Calculated properties

Calculations on gaseous TaBr5 with PBE0-D3(BJ) yield a shortest centre–ligand Ta–Br bond length of 2.418 Å, a largest Ta-Br separation between central Ta and a ligand Br of 2.469 Å, an IAO atomic charge at the Ta centre of 1.09 e and a QTAIM charge on the central Ta of 2.34 e.

Calculations on gaseous TaBr5⁻ (doublet, anion of: tantalum pentabromide) with ωB97X-D3(BJ) yield a center-to-ligand d_min(Ta–Br) of 2.464 Å, a maximum centre-to-ligand Ta–Br distance of 2.543 Å, a smallest Br–Ta–Br valence angle of 90 ° and a largest bromine–tantalum–bromine bond angle of 179 °.

With PBE0-D3(BJ), we obtain for gaseous [TaBr5]2 a shortest centre–ligand Ta–Br bond length of 2.415 Å, a largest Ta-Br separation between central Ta and a ligand Br of 2.706 Å, an IAO atomic charge at the Ta centre of 1.06 e, a QTAIM charge on the central Ta of 2.37 e and a M–M distance, where M is the central atom of 4.169 Å.